First-principles data

crystal	space group	theory	rigidity modulus [GPa]	Young's modulus E [GPa]	Poisson's ratio	D_calc [g/cm^3]	bulk modulus (K) [GPa]	A^U
NbBi₆O₁₂	R-3	r2SCAN	30.1	79.8	0.33	8.78	76.3	1.8